DFT results

orthorhombic ZnSiN2 (Pna21) was studied in HSE06, where its formation energy from the elements equals -0.9 eV atom⁻¹. Within HSE06, MgBi2O5 (Pbca) is found to have a computed minimum direct energy gap of 1.82 eV, a computed band gap including spin-orbit coupling of 1.81 eV, a crystallographic density D_x of 7.82 g/cm3 and a ΔE vs. competing phases of 44 meV atom⁻¹. Zr7N8 (P-1) was studied in PBEsol, where its magnetic moment per atom equals 0.0 μB/atom. Within the RPA on the rivals' mixture (on r2SCAN's orbitals), MgCl6 (C2/m) is found to have an energy relative to the competing phase assemblage in the random-phase approximation of 3 meV atom⁻¹. Within r2SCAN+rVV10, La2Si3O9 (P6_3/m) is found to have a volume per atom of 14 Å^3/atom. Ba3SrTa2O9 (P63/m) was studied in r2SCAN, where its crystallographic density D_x equals 6.74 g/cm3, its ΔE vs. competing phases equals -20 meV atom⁻¹ and its energy of cohesion equals 6.57 eV atom⁻¹. The (010) surface of Sr2CuZn2 (Cmcm) was studied in RPBE (remark: relaxed again to a volume 10% larger than its try's), where its DFT-RPBE OH adsorption energy equals -1.57 eV. Within r2SCAN+rVV10, Ge5Te6 (R-3m) is found to have a crystal elongation from the Wulff construction of 1, a flatness of the equilibrium crystal habit of 1.99, an area fraction of the dominant facet family in the Wulff shape of 48 %, an average surface energy γ_avg of the Wulff particle of 0.28 J/m2 and an energy of formation of a 5 nm nanocrystal of 0.033 eV atom⁻¹.